First-principles data

According to r2SCAN meta-GGA, orthorhombic Co2Sn2Ge in Pmma, no. 51 has a density of 7.77 g/cm³, an energy above competing phases of 89 meV/atom, a cohesive energy of 3.92 eV/atom and a states at Fermi level of 0.35 per eV per atom. According to r2SCAN meta-GGA, D8m Cr5Si3 (no spin) has a shear modulus of 147 GPa and a Young's modulus of 369 GPa. At the r2SCAN meta-GGA level, NbCr2AlC2 in P63/mmc shows a shear modulus of 111 GPa and a Young's modulus of 275 GPa. At the r2SCAN meta-GGA level, tetragonal AuInSe2 in P42/m, no. 84 shows a bulk modulus of 11 GPa. At the r2SCAN meta-GGA level, monoclinic LaY2GaO6 in Cc, no. 9 shows a volume of 14 Å³ per atom. According to HSE06 hybrid DFT, NiB2O4 in C2/c has a calculated least direct gap of 5.36 eV, a density of 4.48 g/cm³ and an energy above competing phases of -2 meV/atom. According to r2SCAN+rVV10, HfZnP in Pm has a formation energy of -0.9 eV per atom. According to r2SCAN meta-GGA, rhombohedral BaCaZr2O6 in R3, no. 146 has a bulk modulus of 149 GPa. According to r2SCAN meta-GGA, hexagonal AuCrS2 in P63/mmc, no. 194 has a bulk modulus of 87 GPa. At the r2SCAN+rVV10 level, Sb2SiS5 in P-1 shows a calculated least direct gap of 2.02 eV. According to r2SCAN meta-GGA, La2Mg3N4 in P21/m has a net magnetic moment of 0.0 μB per atom. According to r2SCAN meta-GGA, monoclinic VAsO5 (vanadium(V) oxide arsenate) in C2, no. 5 has a formation energy of -1.5 eV per atom. According to r2SCAN meta-GGA, the orthorhombic TaMn6Pd(0 1 1) surface in Amm2, no. 38 has a surface energy of 1.9 J/m². According to r2SCAN+rVV10, rhombohedral NiHfS3 in R-3, no. 148 has a net magnetic moment of 0.0 μB per atom. At the HSE06 hybrid DFT level, orthorhombic NaY(CO3)2 (sodium yttrium double carbonate) in Pmc21, no. 26 shows a calculated band gap of 5.8 eV. At the diffusion Monte Carlo on cohesion (with LDA's fixed nodes) level, trigonal Cs20P6TeCl14 in P-3, no. 147 shows a cohesive energy by diffusion Monte Carlo of 3.12 eV per atom. According to r2SCAN meta-GGA, tetragonal Fe8Pd9Pt9 in P4/m, no. 83 has a volume of 14 Å³ per atom. According to r2SCAN meta-GGA, tetragonal YTiN in P-421m, no. 113 (remark: the magnetic order is undecided) has a net magnetic moment of 0.1 μB per atom. At the HSE06 hybrid DFT level, monoclinic K3MnGa2O6(OH)4 in C2, no. 5 shows a calculated least direct gap of 2.00 eV and a calculated band gap with spin-orbit coupling of 2.00 eV. According to r2SCAN+rVV10, CrTa19Nb4S16 in Pm has a net magnetic moment of 0.0 μB per atom. At the r2SCAN meta-GGA level, tetragonal MnFeAl2 in I4/mmm, no. 139 shows a formation energy of -0.3 eV per atom. According to r2SCAN meta-GGA, Ag2Ir2O5 in Cm has a density of 10.25 g/cm³, an energy above competing phases of 28 meV/atom, a cohesive energy of 4.45 eV/atom and a states at Fermi level of 0.42 per eV per atom. At the HSE06 hybrid DFT level, CaFe2O4-type BaGd2O4 shows a calculated least direct gap of 4.68 eV and a calculated band gap with spin-orbit coupling of 4.66 eV. According to r2SCAN+rVV10, Mg5Se3 in P4/nmm has a density of 3.53 g/cm³, an energy above competing phases of 26 meV/atom, a cohesive energy of 3.23 eV/atom and a states at Fermi level of 0.09 per eV per atom.